Task: estimate the HSE06 result for a near-interfacial As vacancy in the HfO$_2$/GaAs(001) heterostructure (Ga-terminated substrate) (1.8 Å from interface 1 toward the GaAs bulk, top cation-terminated (001) GaAs/HfO$_2$ boundary, bonds to 4 Ga) (remark: one site in one model; shallow levels aren't counted; the defect moves or rebonds away from this site).
Answer: stable charge with the Fermi level at the VBM of GaAs 3 e and stable charge with the Fermi level at the CBM of GaAs -3 e

Task: estimate the HISS result for interstitial hydrogen close to the interface between pseudomorphic Al$_{0.25}$Ga$_{0.75}$As and GaAs(001) (7.0 Å into GaAs from interface 2, bonded to 1 As + 1 Ga at charge +1 and to 1 Ga at charge -1) (remark: one site in one model; shallow levels aren't counted; its depth differs with its charge).
Answer: stable charge with the Fermi level at the VBM of GaAs 1 e and stable charge with the Fermi level at the CBM of GaAs -1 e

Q: What does HSE06 give for an arsenic dangling bond with two Ga neighbours and one Al neighbour plus an added F atom, near an Al$_2$O$_3$/GaAs(001) (As-terminated) interface (1.0 Å from interface 2 on the GaAs side, bottom As-terminated GaAs(001) surface in contact with Al$_2$O$_3$) (remark: one site in one model; shallow levels aren't counted; a lower structure may be missing; the passivant also bonds to other atoms; the passivant doesn't stay bonded at the defect; includes a wider rearrangement of the stack; the defect moves or rebonds away from this site)?
A: The stable charge with the Fermi level at the VBM of GaAs is 0.00 e and the stable charge with the Fermi level at the CBM of GaAs is -2 e.